First-principles data

Within ωB97X-D3(BJ), the reactant complex of the gas-phase abstraction RhCl3 + GeH3 → RhCl2 + GeH3Cl (doublet) is found to have a scissile Rh–Cl bond distance of 2.16 Å, a Mayer bond order of the Rh–Cl bond broken in the reaction of 1.10, a r(Ge–Cl) for the bond made in the reaction of 3.06 Å and a bond order (Mayer) of the Ge–Cl bond formed on going from reactants to products of 0.04. the gas-phase protolysis Rh(EtCp)(cod) + HCl → Rh(cod)Cl + EtCpH (EtCpH: 1-ethylcyclopentadiene, cod: 1,5-cyclooctadiene) was studied in ωB97X-D3(BJ), where its distance between the newly bonded Rh and Cl atoms in the first product equals 2.27 Å, its MBO of the newly formed Rh–Cl bond in product 1 equals 0.83, its Hirshfeld charge of Rh in the first product equals 0.36 e, its newly formed H–C bond distance in product 2 equals 1.11 Å and its second-product Mayer bond order for the newly created H–C bond equals 0.92.